Ti(N(CH3)2)4 + 2 SiH4 → TiSi2 + 4 HCN + 6 H2 + 4 CH4, with TiSi2 as the solid and all other species gaseous by rev-vdW-DF2 (remark: this method missed its lab check, putting depositions too far uphill) => electronic reaction energy 4.96 eV, reaction free energy with each gas at 1 bar (200 °C) -3.09 eV, reaction free energy with each gas at 1 bar (300 °C) -4.53 eV, reaction free energy with each gas at 1 bar (400 °C) -5.98 eV
hydrolytic Si–N scission mediated by aqueous H3PO4 in a Si(NH2)F2-NH2 cluster representing silicon nitride, microsolvated by 3 extra waters, 1 mol/L etchant, associative route by ωB97M-V/SMD//B3LYP-D4 (remark: this method missed its lab check) => Gibbs energy of the first intermediate relative to the separated reactants (adduct, 25 °C) -29.3 kJ/mol
ferroelectric orthorhombic hafnium(IV) oxide, carbon dopant on an oxygen site paired with a scandium dopant on a hafnium site, charge-state-specific ground-state geometry by HSE06 hybrid DFT (remark: the supercell may bias an open shell's anisotropy; not checked against measurements) => slope of the formation energy with tensile biaxial strain in the (001) plane (charge +2, Fermi level at the valence band top) -109 meV/%, slope of the formation energy with tensile strain under uniaxial stress along [100] (charge +2, Fermi level at the valence band top) -22 meV/%
TaF5* → TaF4* + F* on Ta-precovered, Si-terminated TaSi2(10-12) (17.7 Ta/nm²), simulation cell of 1.53 nm² in the surface plane by harmonic transition-state theory on rev-vdW-DF2 (remark: this method missed its lab check on clean surfaces' barriers; the layer has a lower arrangement that the search missed; the surface itself rearranges; a lower path, on which other bonds change too, may exist; may be too fast, as any rise to the separated fragments isn't counted) => log10 of the reaction probability per collision from the gas (300 °C) 0.0
hydroxylated monoclinic ZrO2(-111) surface (4.5 bridging OH/nm²), Si atom (bonded to 2 H and 2 N, and to O of the surface) of intact adsorbed SiH2(NEt2)2, surface coverage 0.75 nm⁻² by r²SCAN+rVV10 (remark: a bond of the surface opens) => shortest bond length Si-H 1.59 Å, longest bond length Si-H 1.60 Å, shortest bond length Si-N 1.76 Å, longest bond length Si-N 1.80 Å, bond length Si-O (to the surface) 1.71 Å, height above the adsorbate-free surface's top heavy atom 0.6 Å
hexagonal lanthanum sesquioxide, nickel dopant on a lanthanum site, charge -2, spin 1/2, about C1 symmetry, nucleus: O with 1 Ni at 1.94 Å and 3 La at 2.37 to 2.43 Å, 1.94 Å from the atom with the most spin, mean of 2 alike by r²SCAN on HSE06 geometries => quadrupole coupling eQVzz/h of ¹⁷O -2.72 MHz, net spin on the atom (in its Voronoi cell) 0.010 electrons
surface step SiCl3OC(CH3)(CHC(CH3)(O))* → Cl* + SiCl2OC(CH3)(CHC(CH3)(O))* on Sc/Si-terminated ScSi (010) (cell setting c < a < b) by harmonic transition-state theory on optB88-vdW//rev-vdW-DF2 (remark: the same calculation in rev-vdW-DF2 missed its lab check on barriers; it probably has a faster way to split) => log10 of the backward rate constant in s⁻¹ (300 °C, per site at unit coverages) -9.3, log10 of the reaction probability per collision from the gas (300 °C) 0.0
wurtzite GaN with Li on 8.33% of the cation sites and P on 8.33% of the cation sites, stress-free, one quasi-random Ga40Li4P4N48 cell, uniform polarization reversal through the layered hexagonal structure by r2SCAN meta-GGA (remark: not checked against measurements) => switching barrier 368.7 meV per formula unit, energy of the reversed state relative to the start, with the dopants left in place 9.4 meV per formula unit, spontaneous polarization (half the charge switched along c) 135.6 μC/cm²
6.25 cat.% Al + 3.12 cat.% Ti co-doped tetragonal Hf0.5Zr0.5O2 (P42/nmc) with compensating O vacancies on 1.56% of O sites, zero external stress, random alloy modelled by one Zr15Hf14Al2TiO63 SQS by DFT-LDA (remark: not checked against measurements; the tetragonal cell is distorted, and is tetragonal only on average) => mean optical permittivity 5.25
P21/c monoclinic phase of HfO2 with Lu dopants at 6.25% of cation sites and charge-neutralizing O vacancies at 1.56% of sites, coherent with the (001) plane of the polar phase at 0% biaxial strain, in its own most stable orientation, one SQS supercell (Hf30Lu2O63) by r²SCAN+rVV10 (remark: not checked against measurements) => energy relative to the polar Pca21 film -32.5 meV per formula unit
aqueous cleavage of the Sn-O bond of Sn(OH)3-OIn(OH)2(H2O) (a cluster model of an oxide of In, Ga, Zn or Sn, such as IGZO or ITO) by HF with H3O⁺, 1 M pre-complexed etchant, +3 explicit H2O, new metal-ligand bond forms first by ωB97M-V/C-PCM//B3LYP-D4 (remark: this method missed its lab check; the metal has fewer neighbors than in many solids, so may react far more easily than its film; the metal may hold too few waters; ωB97M-V's barriers on metals are below measured ones; forms with a further bridge, which can be much lower, were left out) => Gibbs energy barrier at 25 °C (largest rise from the reactants or any minimum reached first) 52.9 kJ/mol, log10 of the Eyring rate per bond in s⁻¹ (25 °C, 1 mol/L of preassociated etchant) 3.5
Ru(CH3CH(CH2)CH3)Cl3* → Ru(CH3C(CH2)CH3)Cl3* + H* on the Al/Ru-terminated RuAl(110) surface by rev-vdW-DF2 (remark: close to its periodic image, so may depend on the cell's size) => C-H distance in the transition state (breaking bond) 1.60 Å, magnitude of the transition state's imaginary frequency (rigid slab) 568 cm-1, net Bader charge on the adsorbate in the transition state -1.56 e, zero-point correction to the forward barrier -0.12 eV
(0001) surface of β-Si3N4 bearing 6.0 NH2 and 6.0 NH per square nanometer, band of the antisymmetric Si-N stretch of NH bonded to two Si (one mode per cell) at the reacting site after the step N-H* + SiHCl3 → N-SiHCl2* + HCl, lateral cell size 1.5 nm² by r²SCAN+rVV10 (remark: the product may have lower forms) => mean length of the stretching bonds 1.688 Å, Cartesian force constant between the bond's two atoms (along the bond) 23.9 eV/Å²
B3 aluminium antimonide, manganese dopant on an aluminum site, charge state -1, 5 unpaired electrons, free-carrier scattering neglected, defect concentration 1 × 10²⁰ cm⁻³ by PBEsol (partly with r²SCAN force constants) + T-matrix and Boltzmann transport (remark: the same calculation in r2SCAN missed its lab check on dopants that give free carriers; the defect's scattering is probably a little low; leaves out scattering by the defect's spin or reorientation) => mean phonon-defect scattering rate (0.5 THz) 0.073 ns⁻¹, mean phonon-defect scattering rate (1 THz) 2.4 ns⁻¹, mean phonon-defect scattering rate (1.5 THz) 70 ns⁻¹, mean phonon-defect scattering rate (2 THz) 46 ns⁻¹, mean phonon-defect scattering rate (3 THz) 12 ns⁻¹
H-terminated 2×1 surface of 3C-SiC(001), neutral Al atom on Si's site, 1.52 nm² slab cell by RPBE//r²SCAN+rVV10 (remark: r2SCAN+rVV10 missed its lab check; a carrier lies partly on the slab's underside; its electronic state is in doubt) => segregation energy from the ninth atomic layer to the third atomic layer (under a dimer row) (negative if favourable) -0.03 eV
silicon-rich hydrogenated amorphous silicon nitride (SiN:H) with 13% H (modelled as Si52N56H16), reaction Si-Si + NH3 → Si-NH2 + H-Si of one molecule with one Si-Si bond, at one 2.34 Å bond picked as typical, with the attacked Si bonded to 3 N and 1 Si, and the leaving Si to 2 N and 2 Si at angles of 98°, 118° and 121° to the bond by r²SCAN+rVV10 (remark: this method missed its lab check on reaction energies; the glass is a bond-switching model; other bonds change too) => free energy of reaction (each gas at 1 bar, 25 °C) 1.61 eV, free energy of reaction (each gas at 1 bar, 400 °C) 2.27 eV, free energy of reaction (each gas at 1 bar, 900 °C) 3.11 eV
the gas-phase abstraction MoO2Br2 + GeH3 → MoO2Br + GeH3Br by CCSD(T)//ωB97X-D3(BJ) (remark: the same calculation in ωB97M-V missed its lab check on transition metals' reaction enthalpies) => reaction enthalpy at 298 K 0.7 kJ/mol
elemental tantalum [Im-3m], Ga randomly substituted for Ta, mean over directions with stationary atoms, 12.0 defects for every 100 sites of the host lattice by PBEsol + Kubo-Greenwood => residual resistivity 61.9 μΩ cm, residual resistivity per defect concentration 5.2 μΩ cm per % of sites
amorphous In-Ga-O with In:Ga = 1:5, O atom (bonded to 3 Ga; 2.87 Å from the defect) at an O vacancy (charge 0; the missing O was bonded to 3 Ga; nearest metals Ga at 1.5 Å, Ga at 1.5 Å, Ga at 3.4 Å, Ga at 3.7 Å and Ga at 3.7 Å) by r2SCAN meta-GGA (remark: such values missed their lab check; a learned potential made the glass; includes a lasting rearrangement of the glass) => quadrupole coupling C_Q of ¹⁷O 4.85 MHz, field-gradient asymmetry η 0.30
alpha-quartz SiO2 [P3221], Zr on Si's site next to interstitial H, net spin 0 μB at charge +1 and 1 μB at charge 0 by r2SCAN meta-GGA (remark: one charge is never the lowest (negative U); this method missed its lab check) => transition level above valence band (+1/0) 4.68 eV, transition level below conduction band (+1/0) 1.92 eV
bixbyite-structured In2O3 (111) surface without adsorbates, etch step *OH + *OH → *O + H2O(g) (H2O forming from OH and a neighbouring OH; once the site has reacted with 2 HCl), periodic slab with a lateral area of 1.78 nm² by HSE06-D3(BJ)//r²SCAN+rVV10 (remark: not checked against measurements; other bonds change too; the initial surface may have a lower form) => reaction energy (to the separated products, at the best site found) 2.07 eV
bare (10-10) surface of GaN, etch step *GaCl2 + Cl2(g) → *GaCl2-Cl + Cl (on 1 N), where Cl is shared with Ga (Cl2 splitting its Cl-Cl bond; once the site has reacted with 2 Cl2), periodic slab with a lateral area of 0.99 nm² by r²SCAN+rVV10 (remark: the reference surface relaxed to a lower form; the saddle covers only a later part of the step; the site starts with other ligands than the equation's; so low a frequency is only rough) => lower bound on the transition state's imaginary frequency 38 cm-1
gaseous SnMe3(OH), name: hydroxotrimethyltin by G0W0@ωB97X-D3(BJ)//ωB97X-D3(BJ) (remark: not checked against measurements) => binding energy of occupied level 8 (counted from the highest, with levels of like energy grouped) 16.4 eV, binding energy of occupied level 9 (counted from the highest, with levels of like energy grouped) 22.1 eV, binding energy of occupied level 10 (counted from the highest, with levels of like energy grouped) 22.6 eV, binding energy of occupied level 11 (counted from the highest, with levels of like energy grouped) 29.5 eV
carbon dangling bond (three silicon neighbors) with added fluorine near the interface between SiO2 and the polar faces of 4H-SiC (model 3), 0.9 Å from the SiO2/4H-SiC(000-1) C-face interface (interface 2), on the 4H-SiC side by HSE06 hybrid DFT (remark: one site in one model; the site was built around H, so may be tight; a lower structure may be missing; not checked against measurements) => binding energy (positive if bound) relative to a free F atom (charge 0 before and after) 3.56 eV, binding energy (positive if bound) relative to a free F atom (Fermi level at the VBM of 4H-SiC) 3.56 eV, binding energy (positive if bound) relative to a free F atom (Fermi level at mid-gap of 4H-SiC) 3.56 eV, binding energy (positive if bound) relative to a free F atom (Fermi level at the CBM of 4H-SiC) 2.22 eV